DFT results

r2SCAN gives CFe2Ge2Ho2 (space group C2/m, #12) (element: H) (remark: 4f levels left out) a mean binding energy of H in the voids of -0.19 eV, a swelling on filling with H of 2.0 %, a H atoms taken up per formula unit of 2 and an energy above rivals once filled with H of 124 meV per atom.

r²SCAN+U+rVV10 gives BrFe9H4O15 (space group P1, #1) a volume of 11.6 Å³ per atom.

r2SCAN gives Sc2MnB2 (space group P4/mbm) a volume of 13.3 Å³ per atom.

r²SCAN+rVV10 gives GeTeTl (0001) (space group R-3m, #166) a surface energy of 0.14 J/m².